First-principles data

## Al7BN8 in Cm, P on N's site, an ordered alloy, on the 2a site with 1 B + 3 Al neighbours at a mean 1.83 Å, with the pure elements as reservoirs
HSE results
remark: an unsure finite-size correction; not checked against measurements
formation energy in the +6 charge state with the Fermi level at the valence band maximum: -2.64 eV

## low quartz (silica), defect pair of interstitial Li and Mg replacing Si, M_tot = 1 μ_B at q = +2, M_tot = 2 μ_B at q = +1, metastable state at q = +1
HISS results
remark: it has rearranged away from the named sites; the same atoms are lower as another defect; a lower electronic state was found; such values missed their lab check
Eem for electron capture at q = +2 (vertical, if radiative): 2.08 eV
vertical optical ionization energy, hole to the valence band, initial charge state +2: 6.90 eV